Simulation summary

| formula | space group | case | method | lattice thermal conductivity κ_L of an individual 100 nm crystallite along the a axis [W m-1 K-1] | lattice thermal conductivity along the b axis within a single 100 nm grain [W m-1 K-1] | κ_L ∥ c (within one 100 nm grain) [W m-1 K-1] |
|---|---|---|---|---|---|---|
| LaSe2 | P21/c, No. 14 | T/K = 300 | r²SCAN+rVV10 | 1.9 | 2.1 | 1.8 |